Computed values

Q: What does optPBE-vdW give for neutral B at an interstitial site in Cu10ZrSc (#47) (24-atom cell, from the pure elements) (remark: doubtful: it includes the strain energy of another functional's geometry)?
A: The formation energy E_f is 0.50 eV.

Q: What does r2SCAN give for a neutral Mg vacancy in BaSrMg4 (F-43m) (24-atom cell, from the pure elements)?
A: The formation energy E_f is 0.98 eV.

Task: estimate the r2SCAN result for a neutral In antisite on the Ti site in In5TiZr4 (#123) (40-atom cell, from the pure elements).
Answer: formation energy E_f 0.77 eV

Q: What does r2SCAN give for a neutral Cd-site vacancy (site 1 of 2) in Zn3Cd2Te5 (#160) (40-atom cell, from the pure elements)?
A: The formation energy E_f is 2.53 eV.

Task: estimate the PBEsol result for a neutral O-site vacancy (site 2 of 7) in disodium disulfate (#2) (44-atom cell, from the pure elements).
Answer: formation energy E_f 2.51 eV

Q: What does r2SCAN give for a neutral As vacancy in Ga2PAs (P-4m2) (32-atom cell, from the pure elements) (remark: doubtful)?
A: The formation energy E_f is 3.68 eV.

Q: What does r²SCAN+SOC give for a neutral Sb antisite on the Ta site in TaTi2Sb (#131) (32-atom cell, from the pure elements) (remark: doubtful: it includes the strain energy of another functional's geometry)?
A: The formation energy E_f is 0.28 eV.

Q: What does rVV10 give for a neutral Al-site vacancy in AlSCl (#11) (48-atom cell, from the pure elements)?
A: The formation energy E_f is 5.58 eV.

Q: What does PBEsol give for a neutral S-site vacancy in strontium disulfide (#15) (24-atom cell, Sr-rich)?
A: The formation energy E_f is -1.35 eV.

Task: estimate the PBEsol result for a neutral Te-site vacancy (site 3 of 3) in ZnCd7Se5Te3 (#156) (48-atom cell, from the pure elements).
Answer: formation energy E_f 2.09 eV

Task: estimate the LDA result for a neutral Sb-site vacancy (site 2 of 2) in Al4PAsSb2 (#82) (40-atom cell, from the pure elements) (remark: doubtful: it includes the strain energy of another functional's geometry).
Answer: formation energy E_f 3.85 eV

Q: What does PET-OMAD-S (machine-learned potential) give for a neutral Y antisite on the Bi site in YGeBi (#63) (30-atom cell, from the pure elements)?
A: The formation energy E_f is 0.04 eV.

Q: What does HSE06 give for a neutral Sn vacancy (4-fold site) in SnSi3C (Cm) (30-atom cell, from the pure elements) (remark: doubtful: it includes the strain energy of another functional's geometry)?
A: The formation energy E_f is -0.06 eV.

Task: estimate the PBEsol result for a neutral S-site vacancy in AgAsS (#62) (48-atom cell, from the pure elements).
Answer: formation energy E_f 0.94 eV

Q: What does PBEsol give for a neutral Cu-site vacancy in CuCs5O2Te (#123) (36-atom cell, from the pure elements)?
A: The formation energy E_f is 2.14 eV.

Task: estimate the LDA+SOC result for a neutral S-site vacancy in Sn2PbSSe2 (#139) (30-atom cell, from the pure elements) (remark: doubtful: it includes the strain energy of another functional's geometry).
Answer: formation energy E_f 2.41 eV